Calculated properties

Sn₄AsSeS₂ (P2/m), neutral S antisite on the As site (SAs), 32-atom host supercell
functional: HSE12
electronic density of states near the Fermi level (within about 0.4 eV): 0.244 states/eV per atom

Ti₂Se₃ (R3̄), Sn on the Ti site (SnTi) (site 3 of 3), with 25% tin
functional: WC
remark: doubtful: the average over energy may be far from the value at the Fermi level itself, and can even change the other way
electronic density of states near the Fermi level (within about 0.4 eV): 0.683 states/eV per atom

Hf₃Cu₄Si₂ (P6̄2m), Ni on the Cu site (NiCu) (12-fold site), sublattice concentration 1/12
functional: r2SCAN
electronic density of states near the Fermi level (within about 0.4 eV): 0.324 states/eV per atom

PtAl₄Si (P4/mmm)
functional: LDA
electronic density of states near the Fermi level (within about 0.4 eV): 0.301 states/eV per atom

LaCoIrGe₂ (I4̄m2)
functional: r2SCAN+rVV10
electronic density of states near the Fermi level (within about 0.4 eV): 0.529 states/eV per atom

CrPtPd₆ (P4/mmm), Ag on the Pt site (AgPt), sublattice concentration 1/4
functional: HSE06
electronic density of states near the Fermi level (within about 0.4 eV): 0.703 states/eV per atom
spin polarization near the Fermi level: 57.46 %
maximum local spin moment: 3.720 μ_B

SrCa₃Ir₂Au₂In₈ (Cm)
functional: r2SCAN
electronic density of states near the Fermi level (within about 0.4 eV): 0.429 states/eV per atom
mixing energy relative to Sr₂IrAuIn₄ and Ca₂IrAuIn₄ in the Amm2 structure: -0.315 meV atom⁻¹

Sr₂Cu₃NiAs₄ (P4̄m2)
functional: HSEsol
electronic density of states near the Fermi level (within about 0.4 eV): 0.317 states/eV per atom

Ti₃NbGe₅Si₃ (P2), neutral missing Ge atom (VGe) (next to 8 Ge, 2 Nb, 1 Si and 3 Ti), 36-atom host supercell
functional: HSE06
electronic density of states near the Fermi level (within about 0.4 eV): 0.309 states/eV per atom

L10 VRh, Fe on the vanadium site (Fe_V), sublattice concentration 1/16
functional: MVS
electronic density of states near the Fermi level (within about 0.4 eV): 1.010 states/eV per atom
spin polarization near the Fermi level: 2.93 %
total magnetic moment per cell: 0.323 μ_B
maximum local spin moment: 2.713 μ_B

Cu₂AsO₄ (I4₁/amd), neutral Cu antisite on the As site (CuAs), 28-atom host supercell
functional: PBEsol
electronic density of states near the Fermi level (within about 0.4 eV): 0.440 states/eV per atom
spin polarization near the Fermi level: -16.79 %
total magnetic moment per cell: 6.766 μ_B
maximum local spin moment: 0.549 μ_B

Y₆Pt₁₃Ga₄ (Im3̄m)
functional: SCAN+rVV10
electronic density of states near the Fermi level (within about 0.4 eV): 0.324 states/eV per atom